Computed values

Q: What does DFT (PBEsol) give for the band of the O-H stretch of hydrogen-bonded OH bonded to Si (the lower in wavenumber of 2 such; one mode per cell) at the reacting site after the step O-H* + SiMe3(NMe2) → O-SiMe3* + HNMe2 on alpha-quartz SiO<sub>2</sub>(0001) carrying 9.7 geminal silanols per square nanometre (A<sub>cell</sub> = 1.4 nm²) (remark: not checked against measurements; the product may have lower forms; rough, from few k-points)?
A: The total in-plane IR intensity per cell (both components added) is 2900 km/mol.